Computed values

cubic Sr4Ga6O12S (space group I-43m, No. 217), under biaxial strain of +0.75% in the (001) plane
functional: DFT (PBEsol)
electron band mass: 0.41 m_e

2H-gallium(III) arsenide, under biaxial strain of -3% in the (11-20) plane
functional: TASK
electron band mass: 0.16 m_e
expt.: unstrained GaAs (zincblende, F-43m): electron mass 0.068 m_e

trigonal CsCdBiBr6 (space group P312, No. 149)
functional: r2SCAN meta-GGA
remark: doubtful
electron band mass: 1.31 m_e

cubic Ge2SnTiO6 (space group Fm-3m, No. 225)
functional: DFT (PBEsol)
electron band mass: 0.29 m_e

orthorhombic KNa2Bi (space group Pmmn, No. 59)
functional: r2SCAN meta-GGA
electron band mass: 0.06 m_e

monoclinic ordered Ga0.4Sc0.6N (space group C2/m, No. 12)
functional: r2SCAN meta-GGA
electron band mass: 0.48 m_e

orthorhombic Cs2K4I5Br (space group Amm2, No. 38), strained +5.4% in shear between [001] and [010]
functional: HISS+SOC
electron band mass: 0.37 m_e

monoclinic InAl5Sb6 (space group Pm, No. 6), under biaxial strain of +1% in the (001) plane
functional: DFT (PBEsol)
remark: doubtful: the result may have an error that comes from the set-up or the analysis
electron band mass: 0.15 m_e